DFT results

At the r²SCAN level, NiPt3O8 (P-3m1) (remark: doubtful: it includes the strain energy of another functional's geometry) shows an energy of mixing from NiO2 and PtO2 in the P-3m1 structure of 19.72 meV/atom.
According to BEEF-vdW, NiPtO<sub>4</sub> (P2/m, No. 10) has an energy of mixing from NiO2 and PtO2 in the P-3m1 structure of 16.20 meV/atom.